Formula & Theory & Wavenumber of the most intense Raman band [cm⁻¹] & Percentage of the total Raman spectral area in the strongest line & Scattering efficiency of the strongest Raman line [×10⁻⁹ per cm per sr] & Total Raman scattering efficiency S [×10⁻⁹ per cm per sr] & ⟨ε∞⟩ \\
\hline
βII-lithium zinc silicate & r2SCAN & 824 & 25 & 23 & 93 & 2.86 \\